revPBE run on modified-fluorite ruthenium dioxide finished: Ru spin moment = 0.00 μB
vdW-DF3-opt2 run on nine-layer rhombohedral barium ruthenate finished: Ru spin moment = 0.22 μB